DFT results

We ran TASK on nitrogen substituting for oxygen near the interface of amorphous SiO₂ on amorphous InGaZnO₄, model 2 (3.5 Å into the amorphous InGaZnO4 from interface 2) (remark: one site in one model; a metastable level in HSE06; the glass itself may hold the carrier; includes a wider rearrangement of the stack; an unsure charge correction; its depth differs with its charge; the same calculation in HSE06 missed its lab check) and found that its (+5/+4) charge transition level above the VBM of amorphous InGaZnO₄ is 0.55 eV. When interstitial N near the a-Al₂O₃/a-InGaZnO₄ interface (1.1 Å into the amorphous InGaZnO4 from interface 1, bonded to 1 Ga + 2 O at charge +3, bonded to 1 Al + 1 Ga + 1 O + 1 Zn at charge -1) is calculated with HSE (remark: one site in one model; a metastable level; the glass itself may hold the carrier; not converged with the cell's size; this method missed its lab check), the (+3/+2) charge transition level above the VBM of amorphous InGaZnO₄ is 2.22 eV, the trap level (+3/+2) below EC of a-InGaZnO₄ is 0.41 eV, the (+3/+2) charge transition level above the VBM of amorphous Al₂O₃ is 1.82 eV and the trap level (+3/+2) below EC of a-Al₂O₃ is 3.62 eV.